Simulation summary

| Formula | Symmetry | measured | Method | Result |
|---|---|---|---|---|
| NbBO4 | I41/amd | density 5.27 g/cm³ (zircon type, X-ray density) | r2SCAN+rVV10 | ρ_calc 5.26 g/cm³; energy relative to the most stable decomposition products -73 meV/atom; cohesive energy of the solid 6.94 eV atom⁻¹ |
| Al10Si2O19 | Pm | Al5SiO9.5 (alloy, mullite, Pbam): density 3.1 g/cm³ (single crystal, 298 K) | DFT (r2SCAN) | ρ_calc 3.02 g/cm³; energy relative to the most stable decomposition products 75 meV/atom; cohesive energy of the solid 6.38 eV atom⁻¹ |
| tetragonal Zn2SiTe4 | I-4 | - | DFT (r2SCAN) | ρ_calc 5.34 g/cm³; energy relative to the most stable decomposition products 23 meV/atom; cohesive energy of the solid 2.73 eV atom⁻¹ |
| GdInSe2 | R-3m | - | DFT (r2SCAN) | ρ_calc 6.12 g/cm³; energy relative to the most stable decomposition products 36 meV/atom; cohesive energy of the solid 4.34 eV atom⁻¹ |
| rhombohedral Rh3HgPbS2 | R-3m | - | DFT (r2SCAN) | ρ_calc 9.90 g/cm³; energy relative to the most stable decomposition products 29 meV/atom; cohesive energy of the solid 4.03 eV atom⁻¹; density of states at the Fermi level 0.53 per eV per atom |
| monoclinic Ta2S | C2/m | - | DFT (r2SCAN) | ρ_calc 12.54 g/cm³; energy relative to the most stable decomposition products 85 meV/atom; cohesive energy of the solid 6.94 eV atom⁻¹; density of states at the Fermi level 0.48 per eV per atom |
| orthorhombic Zr2AlSi2 | Immm | - | DFT (r2SCAN) | ρ_calc 5.14 g/cm³; energy relative to the most stable decomposition products 3 meV/atom; cohesive energy of the solid 5.65 eV atom⁻¹; density of states at the Fermi level 0.41 per eV per atom |
| triclinic Na5Co3F12 | P-1 | - | r2SCAN+U | ρ_calc 3.62 g/cm³; energy relative to the most stable decomposition products 9 meV/atom |
| alpha-quartz-type gallium(III) arsenate | P3_121 | density 4.2 g/cm³ (hexagonal) | DFT (r2SCAN) | ρ_calc 4.20 g/cm³; energy relative to the most stable decomposition products -60 meV/atom; cohesive energy of the solid 4.50 eV atom⁻¹ |
| Tm4B3C4 | P-1 | - | DFT (r2SCAN) | ρ_calc 8.84 g/cm³; energy relative to the most stable decomposition products -12 meV/atom; density of states at the Fermi level 0.15 per eV per atom |
| IrGeAs | Pmn21 | - | DFT (r2SCAN) | ρ_calc 11.03 g/cm³; energy relative to the most stable decomposition products 6 meV/atom; cohesive energy of the solid 5.03 eV atom⁻¹ |
| MgSn3 | Pm-3m | - | DFT (r2SCAN) | ρ_calc 6.19 g/cm³; energy relative to the most stable decomposition products 186 meV/atom; cohesive energy of the solid 2.78 eV atom⁻¹; density of states at the Fermi level 0.34 per eV per atom |
| rhombohedral holmium oxide fluoride (HoOF) | R-3m | HoOF (phase not stated): density 8.4 g/cm³ | DFT (r2SCAN) | ρ_calc 8.66 g/cm³; energy relative to the most stable decomposition products -29 meV/atom |
| orthorhombic In5SnSb3Te | C222_1 | - | r2SCAN+rVV10 | ρ_calc 5.60 g/cm³; energy relative to the most stable decomposition products 9 meV/atom; cohesive energy of the solid 2.96 eV atom⁻¹ |
| rhombohedral CdZn4Se4S | R3m | - | r2SCAN+rVV10 | ρ_calc 5.23 g/cm³; energy relative to the most stable decomposition products 17 meV/atom; cohesive energy of the solid 3.01 eV atom⁻¹ |
| calcite-type titanium(III) borate | R-3c | - | DFT (r2SCAN) | ρ_calc 3.77 g/cm³; energy relative to the most stable decomposition products 26 meV/atom; cohesive energy of the solid 6.74 eV atom⁻¹ |
| β-NaFeO2-type magnesium silicon nitride | - | density 3140 kg/m³ (ceramic, 300 K) | DFT (r2SCAN) | ρ_calc 3.16 g/cm³; energy relative to the most stable decomposition products -216 meV/atom; cohesive energy of the solid 5.36 eV atom⁻¹ |
| trigonal Ti2WO6 | P-31m | - | r2SCAN+U | ρ_calc 6.49 g/cm³; energy relative to the most stable decomposition products 56 meV/atom |
| hexagonal Ba3In | P6_3/m | - | DFT (r2SCAN) | ρ_calc 4.51 g/cm³; cohesive energy of the solid 2.48 eV atom⁻¹ |
| monoclinic Mn6O11(OH) | Cc | - | DFT (r2SCAN) | ρ_calc 4.88 g/cm³; energy relative to the most stable decomposition products 13 meV/atom; cohesive energy of the solid 4.87 eV atom⁻¹ |
| spinel MnSc2S4 | - | density 3.03 g/cm³ (spinel) | DFT (r2SCAN) | ρ_calc 3.04 g/cm³; energy relative to the most stable decomposition products -15 meV/atom; cohesive energy of the solid 5.19 eV atom⁻¹ |
| tetragonal SrMg4Ge2 | P4_2/mnm | - | DFT (r2SCAN) | ρ_calc 3.41 g/cm³; energy relative to the most stable decomposition products 34 meV/atom; cohesive energy of the solid 2.73 eV atom⁻¹; density of states at the Fermi level 0.33 per eV per atom |
| monoclinic Sr2Ru3O10 | C2 | - | DFT (r2SCAN) | ρ_calc 5.33 g/cm³; energy relative to the most stable decomposition products 77 meV/atom; cohesive energy of the solid 5.02 eV atom⁻¹ |
| tetragonal CoZn3 | I4/mmm | - | DFT (r2SCAN) | ρ_calc 8.33 g/cm³; energy relative to the most stable decomposition products 34 meV/atom; cohesive energy of the solid 2.32 eV atom⁻¹; density of states at the Fermi level 0.13 per eV per atom |
| Mg2CdZnO4 | I-42m | - | DFT (r2SCAN) | ρ_calc 4.71 g/cm³; energy relative to the most stable decomposition products 99 meV/atom; cohesive energy of the solid 4.28 eV atom⁻¹ |
| Fe3Zn10 | Fmm2 | - | DFT (r2SCAN) | ρ_calc 7.73 g/cm³; energy relative to the most stable decomposition products 4 meV/atom; cohesive energy of the solid 2.23 eV atom⁻¹; density of states at the Fermi level 0.32 per eV per atom |
| Cs2Al2As2O7 | Imm2 | - | r2SCAN+rVV10 | ρ_calc 4.01 g/cm³; energy relative to the most stable decomposition products -27 meV/atom; cohesive energy of the solid 5.05 eV atom⁻¹ |
| orthorhombic Tb2(CN2)NBr | Cmmm | - | DFT (r2SCAN) | ρ_calc 6.60 g/cm³; energy relative to the most stable decomposition products -38 meV/atom |
| MnO2 | Fd-3m | MnO2 (pyrolusite, rutile type, P42/mnm): density 5.234 g/cm³ (298 K, X-ray density) | r2SCAN+U | ρ_calc 4.40 g/cm³; energy relative to the most stable decomposition products 67 meV/atom |
| trigonal Hf2TiC3 | P-3m1 | - | DFT (r2SCAN) | ρ_calc 10.38 g/cm³; energy relative to the most stable decomposition products 39 meV/atom; density of states at the Fermi level 0.12 per eV per atom |
| rhombohedral Sc2InS | R-3m | - | DFT (r2SCAN) | ρ_calc 4.70 g/cm³; energy relative to the most stable decomposition products 22 meV/atom; density of states at the Fermi level 0.50 per eV per atom |
| monoclinic Na3HgF7 | Cm | - | DFT (r2SCAN) | ρ_calc 4.35 g/cm³; energy relative to the most stable decomposition products 42 meV/atom; cohesive energy of the solid 2.97 eV atom⁻¹ |